DFT results

SiO$_2$ (amorphous, dried, strained and exposed Si, free OH: 1.4/nm²), N atom (bonded to 2 N) of intact adsorbed benzotriazole, coverage 0.69 per nm² by PBEsol ΔSCF on r2SCAN+rVV10 geometries (remark: not checked against measurements; one small patch, and a learned potential made the glass; the surface is metastable, as it has a lower form; less sure, as electrons probably drifted into a level that the hole pulls down) → core-level N 1s binding-energy shift (relative to N bonded to 2 N in gaseous benzotriazole) 1.58 eV